Simulation summary

Q: What does RPBE ΔSCF on r2SCAN+rVV10 geometries give for a surface Pd atom (bonded to 9 Pd, and to O of the adsorbate; 0.1 Å above the adsorbate-free surface's top heavy atom; one of 3 alike) beside adsorbed atomic O on bare (111)-oriented palladium surface (coverage 0.95 per nm²)?
A: The Pd 3d5/2 core-level binding energy (CLBE, Fermi-level reference, aligned to one measured peak) is 335.49 eV and the Pd 3d5/2 BE shift from the substrate signal is 0.40 eV.